DFT results

Crystal	Symmetry	System	Theory	Remark	A<sub>iso</sub>(¹⁷⁷Hf) [MHz]	¹⁷⁷Hf anisotropic hyperfine parameter b (A∥ = a + 2b) [MHz]
monoclinic HfO<sub>2</sub>	P2<sub>1</sub>/c	Sr–vacancy complex (Sr<sub>Hf</sub>–v<sub>O</sub>), charge -1, spin 1/2, on the O site with 3 Hf at a mean 2.08 Å, about C1 symmetry, nucleus: Hf with 7 O at 2.03 to 2.25 Å, 3.52 Å from the atom with the most spin	DD-PBE0 on HSE06 geometries	hardly checked against measurements for such a metal; the orbital term is left out, and may be large; the isotropic part lacks core polarization	16.1	0.66
hafnon (HfSiO<sub>4</sub>)	-	B–vacancy complex (B<sub>Si</sub>–v<sub>O</sub>), charge +2, spin 1/2, about Cs symmetry, nucleus: Hf with 8 O at 2.10 to 2.31 Å, 4.07 Å from the atom with the most spin	r2SCAN on HSE06 geometries	the isotropic part lacks core polarization	-7.87	1.15
ZrHfO<sub>4</sub>	Pc	Al–Y complex (Al<sub>Zr</sub>–Y<sub>Zr</sub>), polar orthorhombic phase, Hf and Zr in alternate (001) planes, charge -1, spin 1/2, about C1 symmetry, nucleus: Hf with 7 O at 2.03 to 2.30 Å, 2.3 Å from the atom with the most spin	DD-PBE0 on HSE06 geometries	this charge is never the stable one; the isotropic part lacks core polarization	-9.24	-0.24
α-quartz SiO2	P3221	Hf on Si's site next to Hf on Si's site, charge +1, spin 1/2, about C1 symmetry, nucleus: Hf with 4 O at 1.90 to 2.08 Å, part of the defect, 2.08 Å from the atom with the most spin	HSE06 hybrid DFT	the isotropic part lacks core polarization	-25.5	4.20